formula, system, theory, remark, result
the aqueous cleavage of the Si-O bond of Si(CH3)(OH)2-OSiH3 (a cluster model of a low-k organosilicate) by F⁻, "no further explicit waters, etchant at 1 mol/L, associative path", ωB97M-V/SMD//B3LYP-D4, this method missed its lab check; with so few waters the barrier may be far off, ΔG‡ at 25 °C (maximum rise in G from the reactants or any prior minimum) 33.8 kJ mol⁻¹; base-10 logarithm of the per-bond Eyring rate in s⁻¹ at 25 °C and an etchant concentration of 1 mol L⁻¹ 6.9
aqueous oxidation of the Si-As bond of SiH2(OH)-AsH2 (a cluster model of arsenic-doped silicon) by peracetic acid with HF, "microsolvated by 3 additional waters, 1 M etchant with its components preassociated, oxidation via a stepwise route", ωB97M-V/C-PCM//B3LYP-D4, this method missed its lab check, ΔG‡ at 25 °C (maximum rise in G from the reactants or any prior minimum) 87.2 kJ mol⁻¹; log10 of the Eyring rate constant per bond (s⁻¹) at 25 °C and 1 M preassociated etchant -2.5